DFT results

Q: What does r²SCAN+SOC give for the (11-20) surface of Ca2BiSb (space group R3m) (9.8 Å film)?
A: The electron affinity χ is 3.71 eV.

Task: estimate the r²SCAN+D3(BJ) result for a freestanding sheet of magnesium vanadium iodide Mg2VI6 (space group C2/m) (2L).
Answer: electron affinity χ 3.13 eV